Computed values

| formula | case | functional | remark | E$_{ads}$ (negative for stable adsorption) [eV] |
|---|---|---|---|---|
| adsorbed CH$_{3}$F on alpha-cristobalite SiO$_{2}$(101), 4.9 single SiOH/nm² | intact molecule, surface coverage 0.61 nm^-2 | rev-vdW-DF2//r²SCAN+rVV10 | the same calculation in r2SCAN+rVV10 missed its lab check | -0.36 |
| 2,2,6,6-tetramethyl-3,5-heptanedione (enol) adsorbed on bare Cu2O(111) | coverage 0.81 per nm², intact | rev-vdW-DF2//r²SCAN+rVV10 | at best metastable, as a reacted form is lower in r2SCAN+rVV10 | -1.20 |
| clean alpha-phase MoO$_{3}$(010) substrate after O$_{2}$ adsorption | intact molecule, surface coverage 0.77 nm^-2 | r²SCAN+rVV10 | not checked against measurements | -0.14 |
| SbEt3 adsorbed on hydroxylated α-Al2O3(0001), with 15.3 bridging OH per nm² | intact molecule, surface coverage 0.73 nm^-2 | r²SCAN+rVV10 | not checked against measurements | -0.71 |